DFT results

Q: What does rSCAN give for Hg3Mg5S7Se [P3m1] (+2% biaxial strain in the (0001) plane)?
A: The electron effective mass is 0.18 m_e.

Task: estimate the LDA result for ordered Cs0.5Rb1.5PdH4 [#81] (at p = 2 GPa).
Answer: average volume per atom 18 Å^3/atom